## CoAl4 in Cmmm, No. 65
r2SCAN results
spin polarisation of the current, negative for the minority spin: 0.00 %
lowest plasma frequency of any direction: 3.62 eV
highest plasma frequency of any direction: 5.84 eV
resistivity times mean free path: 18.5 10⁻¹⁶ Ω m²
resistivity times mean free path, along the best axis: 13.2 10⁻¹⁶ Ω m²
resistivity times mean free path, along the worst axis: 26.3 10⁻¹⁶ Ω m²